gas-phase oxidative addition Mo(CH2CHCH2)Cp(CO) + HCl → MoH(CH2CHCH2)CpCl(CO)
functional: ωB97X-D3(BJ)
remark: a species has a lower, rearranged form; the path may end in a higher isomer of the product
product Cl-H distance for the bond that was broken: 3.97 Å
MBO(Mo–H) for the new bond in the product: 0.86